Simulation summary

We ran LAK on BaOsN3 in Pmc21 (on the lattice of BaFeN3) and found that its computed E_gap is 0.0 eV.
We ran HSEsol on a sheet of Mo2S2SeTe (remark: doubtful) and found that its electron affinity is 4.4 eV.
We ran DFT (r2SCAN) on CsMg2Cu2As3 in #47 and found that its atomic volume is 23 Å3/atom.
We ran DFT (r2SCAN) on Nb10Sn7 in P-31m (on the lattice of Nb10Pb7) and found that its C33 is 101.8 GPa, its C44 is 50.86 GPa, its Voigt-Reuss-Hill Poisson ratio ν_VRH is 0.278, its v_L (polycrystal) is 4.317 km/s, its v_t (polycrystal) is 2.395 km/s and its Debye temperature from elastic constants is 287.0 K.